According to r²SCAN, RbIBr2 (P21/m) has an ε$_{∞}$ of 3.92.
According to r²SCAN, rhombohedral Rb1 Sb2 Te4 Tl1 (R-3m, rhombohedral) has an ε$_{∞}$ of 16.95.